DFT results

Calculations on V4CaO6(001) (Cmcm) (top layer O, then V and, on the other side, top layer CaO, then O) with DFT-r2SCAN yield a mean surface energy of 1.62 J/m² and a mean tensile surface stress averaged over directions of -0.9 N/m.
With r2SCAN+U+rVV10, we obtain for ZnNi2O5 (Pmmn) a calculated layer gap of one spin of 2.11 eV.
With DFT-r2SCAN, we obtain for the (10-10) surface of BiScTeO6 (P-31c) (ending in Sc (out of ScTe) over 2 O, 2 O, Te (out of ScTe) and 2 O) an outer atoms move out from slab middle (Sc) of -0.27 Å.
Calculations on Zn4IrNiLa2(100) (Amm2) (top layer Zn, then LaIr) with DFT-r2SCAN yield a work function of 3.81 eV.
With DFT-r2SCAN, we obtain for a neutral Sn vacancy in TbSnGe (Cmcm) (Sn-rich) a unrelaxed formation energy of 1.22 eV.
Calculations on NiCsI3(10-11) (P63/mmc) (top layer Cs (out of CsI), then 2 I, Ni, 2 I, CsI and Ni, from the bulk band edges) with r2SCAN+U+rVV10 yield an electron affinity of 3.01 eV.
Calculations on a phosphorus vacancy (V(P)) in InCdPSe (R3m) with r2SCAN+rVV10 with HSE06 band edges (remark: further charges may be stable) yield a zero phonon line (electron capture at charge +3) of 0.78 eV, a relaxation energy (electron capture at charge +3) of 0.65 eV, a mean phonon energy (electron capture at charge +3) of 9 meV, a lower bound on the Huang Rhys factor (electron capture at charge +3) of 71.1 and a classical barrier to nonradiative capture (electron capture at charge +3) of 0.01 eV.
With DFT-r2SCAN, we obtain for electron self-trapping in MoZnBa2O6 (Fm-3m) a trapping energy of 0.36 eV, a level below conduction band of 1.18 eV and a distortion energy of 0.82 eV.